When the β-SrHN (010) surface (9.7 Å thin film) is calculated with r²SCAN, the E_vac − E_CBM is 1.45 eV.
When the (001) surface of YMoN3 in C2/c (8.6 Å film) is calculated with PBEsol, the E_vac − E_CBM is 4.35 eV.
When a sheet of PdSeO3 in C2/m (3 layers) is calculated with r2SCAN+rVV10, the E_vac − E_CBM is 4.38 eV.
We ran HSE06 on the Na2PdH6 (111) surface in Fm-3m (16.7 Å thin film) and found that its E_vac − E_CBM is 2.28 eV.
We ran r2SCAN+D3(BJ)-ATM on the FrOsF6 (11-20) surface in R-3 (8.1 Å thin film) and found that its E_vac − E_CBM is 5.11 eV.
When a two-dimensional (2D) nanosheet of Hf3ZrSe6Te2 in Cm (1-layer slab) is calculated with HISS+SOC, the E_vac − E_CBM is 4.79 eV.
We ran HSE12 on the NaC (010) surface in Immm (13.5 Å thin film) and found that its E_vac − E_CBM is 1.55 eV.
When a two-dimensional (2D) nanosheet of Sb4SeTe5 in P2/m (layer count 2) is calculated with r2SCAN+D3(BJ), the E_vac − E_CBM is 4.32 eV.
We ran PBEsol on the BaS3 (010) surface in Aea2 (8.6 Å thin film) and found that its E_vac − E_CBM is 3.30 eV.
We ran PBEsol on the Cs3F2Cl (10-10) surface in P-3m1 (3.8 Å thin film) and found that its E_vac − E_CBM is 0.92 eV.
When the Y2S3 (010) surface in Pnma (3.8 Å thin film) is calculated with r2SCAN+D3(BJ), the E_vac − E_CBM is 3.59 eV.
When the In2AlPAs2 (100) surface in I-4m2 (6.2 Å thin film) is calculated with PBEsol, the E_vac − E_CBM is 4.78 eV.